Computed values

Formula & Symmetry & System & Functional & Remark & Result \\
\hline
monoclinic HfO$_2$ & - & Hf vacancy defect (VHf), net spin 1 μB at charge -1 and 0 μB at charge -2, in a metastable form at charge -1 & r2SCAN meta-GGA & one charge is never the lowest (negative U); the host also self-traps holes; such energies were too low in their lab check & vertical absorption energy for exciting a valence band electron to the defect at charge -1 2.68 eV \\
InGaZnO4 & P2/m & N on O's site, with its cations ordered, on the O site with 2 Ga + 2 Zn neighbours at a mean 2.03 Å, net spin 1 μB at charge 0 and 0 μB at charge -1 & HISS & such values missed their lab check & vertical electron photoionization energy of the defect in charge state -1 2.51 eV; vertical emission energy for radiative capture of a hole by the defect in charge state -1 1.53 eV \\